Computed values

When Li2SnF6 (P-31m) (+0.5% uniaxial strain along [11-20]) is calculated with PW91, the total energy per atom referenced to zero strain is 0.082 meV/atom and the uniaxial stress σ (positive in tension) is 0.436 GPa.
We ran BLYP on O3-lithium cobalt oxide (-1.5% equibiaxial strain in (11-20)) and found that its total energy per atom referenced to zero strain is 3.527 meV/atom and its ⟨σ∥⟩ (tension positive) is -4.535 GPa.
When GeHf2O6 (C222) (-2% equibiaxial strain in (100)) is calculated with CHGNet 0.3.0 (machine-learned potential), the total energy per atom referenced to zero strain is 2.831 meV/atom and the ⟨σ∥⟩ (tension positive) is -0.927 GPa.
We ran PBEsol on SiO2 (Ima2) (+1.5% uniaxial strain along [100]) and found that its total energy per atom referenced to zero strain is 0.191 meV/atom and its uniaxial stress σ (positive in tension) is 0.246 GPa.
We ran PBEsol on tetragonal lanthanum oxychloride (+3% equibiaxial strain in (001)) and found that its total energy per atom referenced to zero strain is 12.48 meV/atom and its ⟨σ∥⟩ (tension positive) is 3.419 GPa.
We ran PET-MAD-S 1.6 (machine-learned potential) on BaHfSi3O9 (P-6c2) (-0.8% equibiaxial strain in (0001)) and found that its total energy per atom referenced to zero strain is 0.986 meV/atom and its ⟨σ∥⟩ (tension positive) is -1.388 GPa.
We ran PBE on GaAl2PAs2 (P3m1) (+0.75% equibiaxial strain in (0001)) and found that its total energy per atom referenced to zero strain is 1.204 meV/atom and its ⟨σ∥⟩ (tension positive) is 1.172 GPa.
We ran PBEsol on HfZrGe2O8 (I-4) (-2% equibiaxial strain in (001)) and found that its total energy per atom referenced to zero strain is 12.76 meV/atom and its ⟨σ∥⟩ (tension positive) is -10.01 GPa.
When HfSSe (P3m1) ((0001) in-plane biaxial strain of +1%, no out-of-plane cell relaxation) is calculated with PET-OMAD-S+D3(BJ) (machine-learned potential), the total energy per atom referenced to zero strain is 2.023 meV/atom and the ⟨σ∥⟩ (tension positive) is 1.490 GPa.
We ran rigid-ion Morse (force field) on TiSiO4 (Pnc2) (-3% biaxial strain in the (001) plane, other dimensions held) (remark: doubtful: it relaxed to a cell whose proportions differ from the given one's by over 8%) and found that its total energy per atom referenced to zero strain is 34.06 meV/atom and its ⟨σ∥⟩ (tension positive) is -19.77 GPa.
When AuAg3In (R3m) (-3% equibiaxial strain in (0001)) is calculated with PBEsol (remark: doubtful), the total energy per atom referenced to zero strain is 18.77 meV/atom.
When 1T-tin diselenide (P-3m1) (uniaxially strained by +0.5% along [1-100]) is calculated with LDA, the total energy per atom referenced to zero strain is 0.189 meV/atom and the uniaxial stress σ (positive in tension) is 0.488 GPa.